Simulation summary

formula & space group & system & functional & remark & result \\
\hline
a single Al adatom on Ru(10-10) & - & - & DFT-PBEsol & the same calculation in r2SCAN+rVV10 missed its lab check on barriers & second-lowest directional hopping barrier for surface diffusion 1.091 eV \\
bare In0.5Ga0.5As(110) & - & surface Ga atom (bonded to 3 As, and to O of the adsorbate; 0.5 Å below the adsorbate-free surface's top heavy atom) beside intact adsorbed hexafluoroacetylacetone (enol), coverage 0.69 per nm² & PBEsol ΔSCF on r2SCAN+rVV10 geometries & its lab check passed, but had no case like this; the alloy is an ordered stand-in; its calibration, in a metal, may not carry over & EB(Ga 2p3/2) (adsorbate-free surface E_vac = 0, calibrated to one experimental line) 1121.44 eV \\
isolated Rh adatom on F-terminated TiN(111) (a full F monolayer in place of the next N layer) & - & not restricted to non-reactive adsorption & RPBE & the same calculation in r2SCAN+rVV10 missed its lab check; it reacts with the surface, and a lower structure may well be missing; an idealized termination & adsorption energy relative to the isolated gas-phase atom (positive = exothermic) 2.80 eV \\
(2×1)-reconstructed Ge(100) carrying one H on every dimer atom & - & etch step H(g) → H (on its neighbour Ge), with the surface's Ge-Ge parted (the first reaction of H• near the Ge-Ge back bond of (*Ge)2(*GeH)GeH), 1.28 nm² slab cell & r2SCAN+rVV10 & - & zero-point contribution to the reaction energy, referenced to the separated reactants and taken to the product 0.18 eV \\
CdTe (F-43m) with Al on 3.12% of the Cd sites (4.5×10²⁰ cm⁻³) & - & periodic array of neutral dopants, at the undoped r2SCAN+rVV10 lattice, no spin-orbit coupling & TASK on r2SCAN geometries & the same calculation in HSE06 missed its lab check & calculated bandgap shift of the undoped host with the same number of added electrons and a uniform compensating background -0.032 eV \\
orthorhombic Hf1 O2 & #29 & oxygen vacancy adjacent to a silicon-on-hafnium substitution, charge 0, at a 3-fold site of O, C1 symmetry, atom: the defect's Si, with 3 O as neighbours & RPBE at r2SCAN's lattice & - & ωE (stiffest axis, all other atoms clamped) 432 1/cm \\
adsorbate-free (111) surface of CoSi2 with Si/Co/Si as its top three atomic layers & - & Cl atom (bonded to Si and Co of the surface; one of 2 alike) of intact adsorbed SnCl4, coverage = 0.91/nm2 & r2SCAN ΔSCF on r2SCAN+rVV10 geometries & its lab check passed, but had no case like this; partly dissociated, with a bond stretched by over 18%; at best metastable, as a reacted form is lower & Cl 2p3/2 core-level binding energy relative to EF (calibrated against one experimental peak) 198.84 eV \\
Hf(N(CH3)2)4 + CH3 → Hf(CH3NCH2)(N(CH3)2)3 + CH4 in the gas phase & - & - & ωB97M-V//ωB97X-D3(BJ) & this method missed its lab check on transition metals' reaction enthalpies & ΔrH(298 K) -67.3 kJ mol⁻¹; ΔrG(100 °C, 1 bar) -70.3 kJ mol⁻¹; ΔrG(200 °C, 1 bar) -71.3 kJ mol⁻¹; ΔrG(300 °C, 1 bar) -72.3 kJ mol⁻¹; ΔrG(400 °C, 1 bar) -73.4 kJ mol⁻¹ \\
HfZrO4 & Pc & Ta on Hf's site, polar orthorhombic phase, Hf and Zr in alternate (001) planes, charge -2, spin 1/2, about C1 symmetry, nucleus: O with 1 Hf at 2.06 Å, 2 Zr at 2.07 to 2.51 Å and 1 Ta at 2.10 Å, 2.1 Å from the atom with the most spin & PBEsol on HSE06 geometries & this charge is never the stable one & isotropic hyperfine interaction with the oxygen-17 nucleus 0.18 MHz; electron–nuclear dipolar coupling constant T for ¹⁷O (A∥ = A_iso + 2T) -4.15 MHz; e²qQ/h for ¹⁷O -1.32 MHz; net unpaired spin inside the atomic Voronoi polyhedron 0.051 electrons \\
bare, unpassivated (-111) surface of the monoclinic polymorph of ZrO2 & - & I atom (bonded to Si, and to Zr of the surface) of intact adsorbed SiH2I2, coverage = 0.75/nm2 & PBEsol ΔSCF on r2SCAN+rVV10 geometries & not checked against measurements; partly dissociated, with a bond stretched by over 18%; at best metastable, as a reacted form is lower & EB(I 3d5/2) − EB(I 3d5/2, I bonded to Si in SiH2I2 gas) -1.60 eV \\
InAl3P4 & P-43m & interstitial Ta, an ordered alloy & G0W0 from r2SCAN + r2SCAN relaxation energies & a lower state may be missing; spin-orbit coupling matters here, and is left out; less sure for a partly filled d or f shell; a charge may not be stable; the host's gap may be too narrow; not converged with the cell's size; not checked against measurements & (0/−) CTL above the VBM 2.48 eV \\
amorphous oxide with a metal composition of In:Ga:Zn = 5:1:6 & - & H atom (of a hydroxyl; nearest O at 1.003 and 1.59 Å; its O has In at 2.14 Å (which has 5 O), In at 2.18 Å (6 O), In at 2.59 Å (6 O)) at interstitial H (charge -1; as a hydroxyl; nearest metals In at 2.6 Å, In at 2.6 Å, In at 2.6 Å, Ga at 2.7 Å and Zn at 2.9 Å) & HSE06 on r2SCAN geometries & such values missed their lab check, which had only other elements; a learned potential made the glass; it may ionize in a larger cell; metals trap two of the electrons, and in HSE06 such forms are almost never as stable as charge +1; includes a lasting rearrangement of the glass & ²H quadrupolar coupling constant (C_Q) 0.183 MHz; asymmetry ηQ of the quadrupole coupling tensor 0.06 \\
gaseous NiBrCl & - & - & ωB97M-V//ωB97X-D3(BJ) & - & multiplicity of the electronic ground state 3 \\
tetragonal SrTiO3 & - & ruthenium-on-titanium substitution, charge +1, spin 3/2, about C1 symmetry, nucleus: O with 1 Ru at 1.91 Å, 1 Ti at 2.07 Å and 2 Sr at 2.66 to 2.74 Å, 1.91 Å from the atom with the most spin & DFT-HSE06 & some of the distortion may be the host's own & isotropic hyperfine interaction with the oxygen-17 nucleus -3.95 MHz; electron–nuclear dipolar coupling constant T for ¹⁷O (A∥ = A_iso + 2T) 5.20 MHz; e²qQ/h for ¹⁷O -4.49 MHz; asymmetry of the EFG tensor 0.02; net unpaired spin inside the atomic Voronoi polyhedron 0.170 electrons; s-projected spin magnetization within the atom's PAW sphere 0.002 electrons \\
cubic Y2O3 & #206 & bismuth-on-yttrium substitution, charge -3, spin 1/2, on the Y site with 6 O at a mean 2.28 Å, about C1 symmetry, nucleus: Y with 6 O at 2.13 to 2.48 Å, 3.28 Å from the atom with the most spin & r2SCAN on HSE06 geometries & this charge is never the stable one; the isotropic part lacks core polarization & isotropic HFCC of ⁸⁹Y -12.9 MHz; axial component b of the ⁸⁹Y hyperfine tensor (where A∥ = a + 2b) -2.46 MHz \\
a Si vacancy near the interface of SiO2 on relaxed Si0.5Ge0.5(001) & - & 1.8 Å into the Si0.5Ge0.5 from interface 2, at a site bonded to 1 Ge + 1 O + 2 Si & DFT-r2SCAN & one site in one model; not converged with the cell's size; the same calculation in HSE06 missed its lab check & 0/-1 CTL relative to the Si0.5Ge0.5 VBM 0.01 eV; -1/-2 CTL relative to the Si0.5Ge0.5 VBM 0.46 eV \\
alpha-Al2O3 & R-3c & C on O's site next to Si on Al's site, charge +2, spin 1/2, about C1 symmetry, nucleus: O with 4 Al at 1.86 to 2.12 Å, 2.53 Å from the atom with the most spin & r2SCAN on HSE06 geometries & - & e²qQ/h for ¹⁷O 2.00 MHz; net unpaired spin inside the atomic Voronoi polyhedron 0.056 electrons \\
amorphous ternary oxide containing indium and zinc in a mole ratio of 5 to 1 & - & O atom (bonded to 3 In at 2.10 to 2.23 Å), no defects, quench #5 & LAK on r2SCAN geometries & such values missed their lab check; a learned potential made the glass & ¹⁷O quadrupolar coupling constant C_Q 4.74 MHz \\
bare (110)-oriented RuO2 surface & - & ordered monolayer of the phosphonic acid C8H19O3P (R-PO(OH)2 → RPO3H* + H*, R = octyl, H* on a surface anion), packing density 5.1 molecules/nm², 2 per supercell & rev-vdW-DF2 & not checked against measurements; r2SCAN+rVV10's magnetism here may be an artefact; not every molecule is bonded to the surface; protons moved, so the layer isn't quite the equation's product; without spin, though the layer may be magnetic & ΔE_rxn per molecule (vs uncoated surface + gas, negative if favourable) -3.00 eV; energy change per unit area on reaction of the gas with the uncoated surface (negative if energy is released) -15.3 eV/nm² \\
Nb-substituted rutile GeO2 (P42/mnm) ([Nb] = 1.5×10²¹ cm⁻³, 4.17% of Ge sites) & - & neutral dopants arranged periodically, cell fixed to the undoped r2SCAN cell & DFT-r2SCAN & not checked against measurements & mean lattice strain Δa/a on cell relaxation 0.412 %; fractional change in the c lattice constant if the supercell were relaxed 0.677 %; in-plane lattice strain (⊥ c) on relaxing the cell 0.280 %; dopant lattice expansion coefficient β = (Δa/a)/N 2.76 Å3; calculated strain-only band gap change ΔEg on doping -0.189 eV \\
initially bare 4H-SiC(11-20) after adsorption of 3.7 S per nm² & - & removal of one surface atom as CS2(g), 1.07 nm² slab cell & RPBE//r2SCAN+rVV10 & not checked against measurements; an upper bound & ΔE_removal at the most favorable site found, with any ligands drawn from the surface 4.09 eV \\
short-circuited W(110)/HfO2(001)/W(110) capacitor with a polar Pca2_1 film & - & 8 cation planes thick, bcc W strained to fit the film, abrupt single-domain model, polarization counted from cubic fluorite, with 1/2 N added for each outermost cation at its top interface, polarized toward the top interface, planes counted from the interface that the polarization points away from & r2SCAN+rVV10 & not checked against measurements & average Bader charge of the cations in cation plane 7 2.65 e; average Bader charge of the cations in cation plane 8 2.44 e \\
SiH2Cl adsorbed on Si-terminated tetragonal MoSi2(112) precovered with 16.9 F per nm² & - & 1.24 nm² cell & rev-vdW-DF2 & this method missed its lab check on clean surfaces; the surface itself rearranges; the layer rearranges into a higher form than its reference, and a lower one may exist; an adsorbed state may be short-lived; the layer has a lower arrangement that the search missed; may include a further rebuilding of the surface & shift in adsorption energy vs. the clean surface (positive if weaker) 1.64 eV \\
amorphous Ga2O3 & - & Ga atom (bonded to 4 O; 3.41 Å from the defect) at an O vacancy holding two H (charge 0; as two H on metals; the missing O was bonded to 3 Ga; nearest metals Ga at 1.9 Å, Ga at 2.2 Å, Ga at 2.6 Å, Ga at 2.7 Å and Ga at 2.9 Å) & DFT-r2SCAN & such values missed their lab check; a learned potential made the glass & NQCC C_Q for Ga-71 20.9 MHz; asymmetry ηQ of the quadrupole coupling tensor 0.21 \\